Simulation summary

According to HISS, N on O's site near the interface of amorphous Al2O3 on amorphous InGaZn4O7 (2.2 Å into the amorphous InGaZn4O7 from interface 1) (remark: one site in one model; a metastable level in HSE06; the glass itself may hold the carrier; includes a wider rearrangement of the stack; the same calculation in HSE06 missed its lab check) has an ε(+2/+1) − E_VBM, a-InGaZn4O7 of 2.55 eV.